DFT results

[r2SCAN meta-GGA] ordered Sc1.5Al0.5N [P63/mmc, no. 194]: L* = 72, CIELAB a* (+ red, − green) = 5, CIE 1976 b* coordinate = 12, CIELAB chroma = 13
[r2SCAN meta-GGA] Y3Ru [Pnma, no. 62]: L* = 78, CIELAB a* (+ red, − green) = -1, CIE 1976 b* coordinate = -1, CIELAB chroma = 2
[r2SCAN meta-GGA] YPtSi3 [P2/m, no. 10]: L* = 74, CIELAB a* (+ red, − green) = 2, CIE 1976 b* coordinate = 0.00, CIELAB chroma = 2
[r2SCAN meta-GGA] Ta4CuB [P4/mcc, no. 124]: L* = 80, CIELAB a* (+ red, − green) = 2, CIE 1976 b* coordinate = 5, CIELAB chroma = 6
[r2SCAN meta-GGA] Y3Rh2In3 [P-62m, no. 189]: L* = 78, CIELAB a* (+ red, − green) = 3, CIE 1976 b* coordinate = 6, CIELAB chroma = 6
[r2SCAN meta-GGA] Zr4InN2 [Cmcm, no. 63]: L* = 75, CIELAB a* (+ red, − green) = 1, CIE 1976 b* coordinate = 2, CIELAB chroma = 2
[r2SCAN meta-GGA] Zr2Ru [I4/mmm, no. 139]: L* = 79, CIELAB a* (+ red, − green) = -1, CIE 1976 b* coordinate = -3, CIELAB chroma = 3
[r²SCAN+rVV10] CuSbAsTe [R-3m, no. 166]: L* = 63, CIELAB a* (+ red, − green) = 8, CIE 1976 b* coordinate = -6, CIELAB chroma = 10
[r2SCAN meta-GGA] RhIrP [F-43m]: L* = 74, CIELAB a* (+ red, − green) = 1, CIE 1976 b* coordinate = -5, CIELAB chroma = 5
[r2SCAN meta-GGA] CaY5Se6 [C2/m, no. 12]: L* = 74, CIELAB a* (+ red, − green) = 13, CIE 1976 b* coordinate = 64, CIELAB chroma = 65
[r2SCAN meta-GGA] Sr2CaAg4Zn3 [P-4m2, no. 115]: L* = 88, CIELAB a* (+ red, − green) = 1, CIE 1976 b* coordinate = 0.00, CIELAB chroma = 1
[r2SCAN meta-GGA] Ta2NbWB4 [Amm2]: L* = 79, CIELAB a* (+ red, − green) = -1, CIE 1976 b* coordinate = 8, CIELAB chroma = 8
[r2SCAN meta-GGA] La2NiIr3Ga4 [P-4m2, no. 115]: L* = 78, CIELAB a* (+ red, − green) = -2, CIE 1976 b* coordinate = -1, CIELAB chroma = 3
[r2SCAN meta-GGA] MgZn4Al [F-43m]: L* = 95, CIELAB a* (+ red, − green) = 0.00, CIE 1976 b* coordinate = 2, CIELAB chroma = 2
[r2SCAN meta-GGA] Zn6P5 [R-3c, no. 167]: L* = 67, CIELAB a* (+ red, − green) = -4, CIE 1976 b* coordinate = -10, CIELAB chroma = 10
[r2SCAN meta-GGA] Mg7Zn2Al2 [C2/m, no. 12]: L* = 94, CIELAB a* (+ red, − green) = 0.00, CIE 1976 b* coordinate = 0.00, CIELAB chroma = 0.00